First-principles data

## NbSi2-on-NbSi2(10-12) thermal ALD (Si-terminated starting surface, NbBr5 pulse then SiH2I2 pulse), doses: 10 Pa for 2 s then 100 Pa for 10 s, with 5 s purges
a mean-field microkinetic model on RPBE//rev-vdW-DF2 (worse than guessing on published processes) results
remark: this model missed its lab check; some by-products' volatility is assumed; saturation is unsure, as dense layers rebuild the surface; etching; that may be false, as this functional puts deposition too far uphill; the amount may depend on the film's assumed reach
net per-cycle Nb growth at 200 °C: -4.0 atoms/nm²
net per-cycle Si growth at 200 °C: -7.9 atoms/nm²
net per-cycle Nb growth at 300 °C: -5.0 atoms/nm²
net per-cycle Si growth at 300 °C: -10 atoms/nm²
net per-cycle Nb growth at 400 °C: -5.0 atoms/nm²
net per-cycle Si growth at 400 °C: -10 atoms/nm²